Calculated properties

| Formula | Symmetry | System | Method | Remark | Result | expt. |
|---|---|---|---|---|---|---|
| ZrHf2C2N | P-3m1, no. 164 | neutral antisite nitrogen on the carbon sublattice, 24-atom host supercell | mBEEF | - | near-Fermi-level density of states (DOS, window half-width ≈ 0.4 eV) 0.182 states/eV per atom | - |
| Mg2YAg | Imm2 | - | DFT (PBEsol) | - | near-Fermi-level density of states (DOS, window half-width ≈ 0.4 eV) 0.582 states/eV per atom; isotropic shear modulus μ (Hill approximation) 26.75 GPa; E_Hill 69.29 GPa; polycrystalline Poisson's ratio ν (Hill average) 0.295; longitudinal wave speed cL in a polycrystal 4.417 km/s; polycrystalline transverse sound velocity 2.381 km/s | - |
| YPd2Si | P63/mmc | neutral Y interstitial, 32-atom cell, from the pure elements | DFT (PBEsol) | doubtful | formation enthalpy 1.40 eV | - |
| ZnAgYLa | P4mm, no. 99 | - | PET-MAD-S 1.6 (machine-learned potential) | - | lowest optical-branch frequency at the BZ center (negative for an imaginary mode) 71.17 cm-1 | - |
| AuPd8Sr3 | C2/m, no. 12 | neutral strontium monovacancy (20-fold site), 36-atom host supercell | DFT (r2SCAN) | - | average outward movement of the atoms coordinating the defect site -0.085 Å; greatest distance moved by any host atom 0.412 Å | - |
| Rh2NpGe2 | I4/mmm, no. 139 | (100)-oriented surface, slab thickness = 4.0 Å | DFT (LDA) | - | near-Fermi-level density of states (DOS, window half-width ≈ 0.2 eV) 2.361 states/eV per atom; spin polarization P close to the Fermi level 80.30 % | - |
| orthorhombic strontium zirconium oxide | Pnma, no. 62 | indium-for-zirconium substitution, on 1 of 8 sublattice sites | DFT (r2SCAN) | - | length of lattice vector a 5.845 Å; unit cell dimension b 8.221 Å; unit-cell edge length c 5.796 Å; average distance from the impurity site to the 6 nearest atoms 2.146 Å; relative variation of the volume per atom 0.275 % | - |
| diarsenic pentasulfide | Fdd2, no. 43 | - | hybrid DFT (HSE06) | - | calculated maximum gap around the Fermi energy 3.099 eV; calculated highest occupied to lowest unoccupied eigenvalue gap 3.099 eV | As2S5 (amorphous): optical gap 2.2 eV (optical absorption edge) |